DFT results

ScGaN2 in P2/m, #10, on the lattice of ScAlN2 by hybrid DFT (HSE06) -> calculated band gap Eg 2.45 eV
K2GeBr4 in C2/m, #12, +1% biaxial strain in the (001) plane, other dimensions held by r2SCAN+D3(BJ) -> average high-frequency dielectric constant 3.675, long-wavelength index of refraction (isotropic average) 1.917
Ba2SrH3O3Br3 in R3, #146, +2% uniaxial strain along [11-20], other dimensions held by DFT-PBEsol -> low-frequency dielectric constant 10.5
silver aluminum sulfide in R-3m, #166 by hybrid DFT (HSE06) -> calculated band gap Eg 2.68 eV [measured: AgAlS2 (chalcopyrite, I-42d): band gap 3.13 eV]